Calculated properties

crystal	space group	case	theory	E$_{vac}$ − E$_{VBM}$ [eV]
LiBiF4	I41/a	(001) surface, 11.2 Å film	DFT (r2SCAN)	8.08
alpha-cristobalite GeO$_2$	-	(001)-oriented surface, 10.8 Å slab	DFT (PBEsol)	8.07
CdZn$_2$S$_3$	Imm2	(100)-oriented surface, 3.9 Å slab	DFT (r2SCAN)	6.28
BaPbCl4	P4/mmm	(101) surface, 8.2 Å film	hybrid DFT (HSE06)	7.60